DFT results

HfK<sub>2</sub>Te<sub>2</sub>Cl [#194] was studied in r2SCAN+rVV10, from the optical spectrum, where its plasma energy of the free electrons equals 2.70 eV.

In<sub>3</sub>Hg<sub>2</sub> [#139] was studied in r2SCAN, from the optical spectrum, where its plasma energy of the free electrons equals 8.83 eV.